Computed values

crystal; space group; theory; mean Bader atomic volume of magnesium [Å³]; mean Bader atomic volume of hafnium [Å³]; mean Bader atomic volume of platinum [Å³]
MgHfPt2; P4/mmm; r2SCAN; 5.6; 12.1; 25.8